Computed values

Compound & Space group & Case & Method & Remark & Defect formation energy [eV] \\
\hline
MgRh$_2$Zn$_3$Si$_2$ & P3m1 & neutral Zn vacancy defect (next to 4 Rh, 3 Si and 4 Zn), 32-atom cell, from the pure elements & TM & doubtful: it includes the strain energy of another functional's geometry & 1.86 \\
LaNi$_6$Cu$_6$ & C2/m & neutral Ni vacancy defect (10-fold site), 26-atom cell, from the pure elements & BEEF-vdW & doubtful: it includes the strain energy of another functional's geometry & 0.99 \\
In$_4$Ga$_3$As$_6$Sb & R3m & neutral Sb-on-In antisite (site 4 of 4), 42-atom cell, from the pure elements & DFT-r2SCAN & - & 2.18 \\
Mg$_2$Zr$_2$Ti & I4/mmm & neutral Zr self-interstitial, 65-atom cell, from the pure elements & r²SCAN+SOC & doubtful: it includes the strain energy of another functional's geometry & 3.04 \\
Ta$_3$Nb$_5$As$_3$P$_5$ & Cm & neutral Nb vacancy defect (next to 4 As and 2 P), 32-atom cell, from the pure elements & N12 & doubtful: it includes the strain energy of another functional's geometry & 4.64 \\
Mn$_2$PtNi$_9$ & Cmmm & neutral Pt-on-Ni antisite (site 4 of 4), 24-atom cell, from the pure elements & DFT-HSE06 & doubtful: it includes the strain energy of another functional's geometry & 0.01 \\
Zr$_3$CoAl$_3$Sn$_2$ & P31m & neutral Al vacancy defect, 27-atom cell, from the pure elements & DFT (LDA) & doubtful: it includes the strain energy of another functional's geometry & 2.12 \\
K$_4$RuN$_6$O$_{12}$ & R$\bar{3}$ & neutral K vacancy defect (site 2 of 2), 46-atom cell, from the pure elements & DFT-HSE06 & doubtful: it includes the strain energy of another functional's geometry & 4.61 \\
Sc$_3$AlO$_6$ & C2/m & neutral O vacancy defect (3-fold site), 40-atom cell, from the pure elements & r²SCAN+rVV10 & doubtful: it includes the strain energy of another functional's geometry & 6.84 \\
PbMn$_2$I$_6$ & C2/m & neutral I vacancy defect (next to 1 Mn and 2 Pb), 36-atom cell, from the pure elements & r²SCAN+D3(BJ) & - & 2.71 \\
Ru$_2$Pt$_5$AgAl$_7$ & Cm & neutral Ru vacancy defect (site 1 of 2), 45-atom cell, from the pure elements & DFT-PBEsol & - & 0.69 \\
Ti$_2$ZnGa & P4/mmm & neutral Ga-on-Zn antisite, 32-atom cell, from the pure elements & DFT (LDA) & doubtful: it includes the strain energy of another functional's geometry & -0.61 \\
Au8CuSn2 & Immm & neutral Au vacancy (10-fold site), 33-atom cell, from the pure elements & DFT-PBEsol & - & 0.73 \\
CuSn$_2$SeS$_3$ & R$\bar{3}$m & neutral S vacancy defect, 28-atom cell, from the pure elements & DFT-PBEsol & - & 1.39 \\
BaAg$_3$In$_4$ & P4/mmm & neutral In vacancy defect, 32-atom cell, from the pure elements & optPBE-vdW & doubtful: it includes the strain energy of another functional's geometry & 0.80 \\
CsSrBr$_3$ & R$\bar{3}$ & neutral Xe interstitial defect, 30-atom cell, from the pure elements & r²SCAN+D3(BJ) & doubtful: it includes the strain energy of another functional's geometry & 0.31 \\